Simulation summary

With transition-state theory on ωB97M-V//r2SCAN+rVV10, we obtain for the reaction WCl5 → WCl4* + Cl* on amorphous HfO2 surface with an OH density of 6.7 nm⁻² (1.19 nm² supercell, gas pressure 10 Pa) (remark: r2SCAN+rVV10 missed its lab check on sticking probabilities; a higher saddle may lie on the way; one patch of a glass that a learned potential made; other bonds change too) a log10 of the reverse rate constant in s⁻¹ (250 °C) of 2.7.

With r2SCAN-D4/SMD//B3LYP-D4, we obtain for the aqueous cleavage of the Si-O bond of Si(OH)2-O in the ring Si(OH)2O(SiH2O)4 (a cluster model of SiO2) by HF (associative attack at 1 molar etchant, with 3 more water molecules included explicitly) (remark: this method missed its lab check; the change with temperature is unreliable) a log10 of the Eyring rate per bond in s⁻¹ (80 °C, 1 mol/L of etchant) of 5.0.